Calculated properties

triclinic Ti5Cr (P-1) was studied in SevenNet-l3i5 (machine-learned potential), where its formation energy equals 0.01 eV/atom.

trigonal In2Al4N3Sb3 (P3m1) was studied in r2SCAN-L, where its density of states within about 0.4 eV of the Fermi level equals 0.187 states/eV per atom.

Within r2SCAN, rhombohedral ordered Sc0.25Al0.75N (R3m) (biaxially strained by +1.5% in the (0001) plane) is found to have a lattice constant a of 3.214 Å, a lattice constant c of 31.28 Å, a density of 3.240 g/cm³, a mean distance to the nearest neighbour of 1.918 Å, a shortest distance from Al to its first shell of neighbours of 1.888 Å and a longest distance from Al to its first shell of neighbours of 1.950 Å.

RbSnAs (R3m) was studied in MACE-MPA-0 (machine-learned potential), where its elastic constant C44 equals 12.25 GPa, its Poisson's ratio (Hill average) equals 0.240, its longitudinal speed of sound in a polycrystal equals 3.124 km/s, its transverse speed of sound in a polycrystal equals 1.828 km/s and its elastic Debye temperature equals 186.8 K.

orthorhombic Sc2S2Te (Immm) (biaxially strained by +3% in the (100) plane) was studied in r2SCAN, where its energy relative to the unstrained cell equals 16.02 meV/atom and its mean in-plane stress, positive in tension equals 3.298 GPa.

monoclinic Nb4Cu (C2/m) was studied in MACE-MPA-0 (machine-learned potential) (remark: without LO-TO splitting), where its highest zone-center phonon frequency equals 197 cm-1.

Within TASK, Mg2NBr (R-3m) (remark: doubtful) is found to have a hole mass (harmonic mean over directions) of 0.709 m_e.

Within SevenNet-l3i5 (machine-learned potential), NiPtH6 (R-3) is found to have a formation energy of 0.20 eV/atom.

monoclinic Fe9Ge (C2/m) (external pressure of 10 GPa) was studied in r2SCAN, where its net magnetic moment equals 2.24 μB/atom.

Al2SnSe (I-42d) (+1% biaxial strain in the (110) plane) was studied in PET-MAD-S 1.6 (machine-learned potential), where its volume equals 27.1 Å³/atom.

Within r2SCAN, cubic CaSn2 (Fd-3m) is found to have a volume of 28.7 Å³/atom.

Within HSE06, hexagonal diamond Si (shear strain of +1.5% between the [1-100] and [0001] directions) is found to have a calculated smallest direct gap of 1.669 eV, an energy relative to the unstrained cell of 0.760 meV/atom and a shear stress of 0.808 GPa. When unstrained Si (phase not stated) is measured, the smallest direct gap is 3.4 eV (4.2 K, at Γ point).

Ti6Nb2VZn3 (Cmmm) was studied in r2SCAN+SOC, where its density of states within about 0.4 eV of the Fermi level equals 1.256 states/eV per atom.

Within HSE06, cubic ordered RbCl0.25Br0.75 (Pm-3m) (+2.4% uniaxial deformation along [110], cell otherwise fixed) (remark: without LO-TO splitting) is found to have a highest zone-center phonon frequency of 91 cm-1.

Within PET-OMAD-S (machine-learned potential), tetragonal BaCaMgAu2 (I-4m2) is found to have a lowest optical phonon at the zone centre (negative if imaginary) of 53.37 cm⁻¹.

Within HSE06, Ba2As (I4/mmm) (+1.5% biaxial strain in the (100) plane) is found to have a density of states within about 0.2 eV of the Fermi level of 0.359 states/eV per atom, an energy relative to the unstrained cell of 3.732 meV/atom and a mean in-plane stress, positive in tension of 1.062 GPa.

tetragonal YPd5Ga (P4/mmm) was studied in PBEsol, where its elastic constant C33 equals 191.6 GPa, its elastic constant C44 equals 59.76 GPa, its Poisson's ratio (Hill average) equals 0.349, its longitudinal speed of sound in a polycrystal equals 4.635 km/s, its transverse speed of sound in a polycrystal equals 2.235 km/s and its elastic Debye temperature equals 294.0 K.

Within HSE06, tetragonal Cd4SnS5 (I4/mmm) (at the lattice parameters of Pb4SnS5) is found to have a density of states within about 0.2 eV of the Fermi level of 0.048 states/eV per atom.

Within r2SCAN, tetragonal PtGe (P4/nmm) is found to have a resistivity times mean free path, ρλ (along c) of 22.39 10⁻¹⁶ Ω m².

trigonal YScZr (P3m1) was studied in PBEsol, where its resistivity times mean free path, ρλ (mean over directions) equals 13.94 10⁻¹⁶ Ω m², its resistivity times mean free path, ρλ (in the basal plane) equals 11.34 10⁻¹⁶ Ω m², its resistivity times mean free path, ρλ (along c) equals 25.82 10⁻¹⁶ Ω m², its Poisson's ratio (Hill average) equals 0.287, its longitudinal speed of sound in a polycrystal equals 4.432 km/s and its transverse speed of sound in a polycrystal equals 2.422 km/s.

AlPd2Ga (Cmcm) was studied in AM05, where its density of states within about 0.2 eV of the Fermi level equals 0.334 states/eV per atom.

trigonal In2AlN2Sb (P3m1) was studied in r2SCAN, where its lowest optical phonon at the zone centre (negative if imaginary) equals 15.74 cm⁻¹.

tetragonal Mg4Mn4Si3Ge (I4mm) was studied in PBEsol+DMFT (remark: not the ground state), where its largest lasting moment of a d shell in the paramagnet equals 2.204 μB and its largest instantaneous moment of a d shell equals 2.762 μB.

tetragonal Sr2CaInN (P4/mmm) was studied in r2SCAN, where its lowest optical phonon at the zone centre (negative if imaginary) equals 75.34 cm⁻¹, its resistivity from phonons at 300 K (in the basal plane) equals 80.00 μΩ cm, its resistivity from phonons at 300 K (along c) equals 64.06 μΩ cm, its electron-phonon coupling constant λ equals 0.474 and its electrons' mean free path at 300 K equals 3.568 nm.

rhombohedral B7P2N3Sb2 (R3m) was studied in PBEsol, where its formation energy equals 0.24 eV/atom.

Within SCAN, CoSnSb (F-43m) is found to have a volume of 19.5 Å³/atom.

Within SCAN+rVV10, tetragonal La2YSn (P4/mmm) is found to have a density of states within about 0.2 eV of the Fermi level of 1.159 states/eV per atom and a mean Fermi velocity of 3.254 10⁵ m/s.

tetragonal ordered Cd0.75Hg0.25Te (P-4m2) was studied in HSE06@PBE, where its calculated band gap equals 1.04 eV. When Cd0.75Hg0.25Te (alloy, F-43m) is measured, the optical gap is 1.15 eV (film, electrodeposited as x = 0.72, annealed at 300 C with Hg loss, optical absorption).

monoclinic ordered Sn0.5Ge0.5 (C2/m) was studied in r2SCAN (remark: metallic, and in good metals electrons carry most of the heat; the lattice part leaves out scattering by electrons, so may be too high), where its lowest optical phonon at the zone centre (negative if imaginary) equals 44.98 cm⁻¹, its mean lattice thermal conductivity at 300 K equals 20.34 W/(m K) and its mean lattice thermal conductivity at 300 K with a single isotope of each element equals 21.70 W/(m K).

trigonal ReSSe (P3m1) was studied in rVV10, where its lowest optical phonon at the zone centre (negative if imaginary) equals 14.95 cm⁻¹.

orthorhombic MgZn2Al3 (Cmmm) was studied in HSE06, where its bulk modulus equals 69 GPa.

hexagonal SrAuSb (P-6m2) (-0.8% [11-20] uniaxial strain) was studied in r2SCAN+SOC, where its calculated band gap equals 0.00 eV.